AlEu2LiSi2 (Ibam, No. 72)
functional: DFT (r2SCAN)
net magnetic moment μ: 2.3 μB/atom

InAu4Sc5 (P4/mmm, No. 123)
functional: DFT (r2SCAN)
width of the energy range where the principal components of Re ε differ in sign: 0.00 eV
mean ε2 over 800–2500 nm (interband only, no Drude term): 20